Simulation summary

Compound	Space group	System	Theory	Remark	Result
molybdenum oxytrichloride	#5	neutral V<sub>Cl</sub> (site 1 of 3), 30-atom simulation cell	HSE06	doubtful: the cell may not be fully relaxed	computed largest eigenvalue gap in the neighborhood of the Fermi level 0.685 eV; computed gap between the highest occupied and lowest unoccupied levels 0.262 eV; largest atomic spin magnetic moment 0.872 μ_B
TaNbW<sub>2</sub>Se<sub>8</sub>	#156	-	r²SCAN+rVV10	-	density of states within about 0.4 eV of the Fermi energy 0.361 states/eV per atom
CaLa<sub>2</sub>ZrO<sub>6</sub>	#148	(10-10) surface plane, 3.4-Å-thick slab	HSE06	-	electron affinity (EA) 1.4 eV
PdPtNi<sub>2</sub>Si<sub>2</sub>	#11	-	MACE-MPA-0 (machine-learned potential)	-	ΔE<sub>f</sub> -0.6 eV/atom
SrI4	P-1	neutral Sr vacancy, 30-atom cell, Sr-rich	optB88-vdW	doubtful: it includes the strain energy of another functional's geometry	energy of formation 6.7 eV
rhombohedral Y<sub>2</sub>Co<sub>17</sub>	-	neutral V<sub>Co</sub> (10-fold site), 38-atom simulation cell	r2SCAN	-	avg. 1NN radial relaxation around the defect (+ outward, − inward) -0.066 Å; greatest distance moved by any host atom 0.104 Å
In<sub>2</sub>F<sub>3</sub>	#12	(010) surface plane, 8.6-Å-thick slab	r2SCAN	-	ionisation energy 5.2 eV
YMnNiGe<sub>2</sub>	#119	(100) surface plane, 8.0-Å-thick slab	r2SCAN	-	average nearest-neighbour interatomic distance 2.507 Å; geometric slab thickness excluding atomic radii 6.522 Å; min. internuclear distance 2.327 Å
CsLaTe<sub>2</sub>	#160	S<sub>Te</sub> (site 1 of 2), 1 out of 14	PBEsol	-	energy of substitution -0.8 eV
V12AuSi3	Pmmm	Fe substituting for V (site 4 of 5), 1 in 24	r2SCAN	-	cell parameter a 4.704 Å; unit-cell parameter b 4.704 Å; c-axis lattice parameter 9.413 Å; avg. dopant–NN distance (14 neighbors) 2.719 Å; lattice volume change on a per-atom basis -0.952 %
SrMg<sub>2</sub>P<sub>2</sub>O<sub>8</sub>	#147	(10-11) surface plane, 11.8-Å-thick slab	rMS-RPBEl	-	ionisation energy 6.3 eV
Mo<sub>4</sub>SSe<sub>2</sub>Te<sub>5</sub>	#8	As<sub>Se</sub> (site 2 of 2), 1 out of 4	optB88-vdW	doubtful: it includes the strain energy of another functional's geometry	energy of substitution 1.2 eV